Compound; Space group; Case; Method; Computed E_gap [eV]
tetragonal Pt₂AgGa₂; P4/mbm; (100) slab, d_slab = 7.4 Å; HSE06; 0.0
CsPtF₆; -; slab model of the (112̄0) surface, about 8 Å thick, orientation given in the ordered crystal's axes, with chlorine in place of the outermost fluorine; HSE06; 0.0
Mg2ZrIr3; Cmmm; (010) surface, 6.7 Å film; HSE06; 0.0
rhombohedral Mg₄AuZn₃; R3̄m; (101̄0) slab, d_slab = 4.0 Å; HSE06; 0.0
La2Cu2O5; Pbam; (100) surface, 5.4 Å film; r²SCAN; 0.0
tetragonal NiCu₈; I4/mmm; (001) slab, d_slab = 3.6 Å; N12; 0.0
monoclinic LaScCu₂O₄; C2/m; -; HSE06; 3.6
Ti3Co2Au3; P-62m; -; HSEsol; 0.0
monoclinic Cu₂HfS₃; P2₁/m; (100) slab, d_slab = 18.1 Å; HSE06; 1.5
PtNi2B; Cmcm; (001) surface, 10.5 Å film; HSE06; 0.0
monoclinic NaPSe₃; C2/m; (110) slab, d_slab = 12.0 Å; HSEsol; 2.2
Ti5MoZn4; P4/mmm; (110) surface, 6.7 Å film; HISS; 0.0